DFT results

Si dangling bond back-bonded to two Si and one O near the HfSiO₄/Si(001) interface (0.7 Å into the Si from interface 1, the upper (001) face of Si against HfSiO4, total charge 0, reaction: Si• + H2O → Si-OH + H) was studied in r2SCAN+rVV10 (remark: one path at one site in one model; the released atom ends up bonded, not free; more than one step, with one saddle converged; not checked against measurements), where its energy of the transition state relative to the neutral dangling bond alone and H2O in the gas equals 0.01 eV.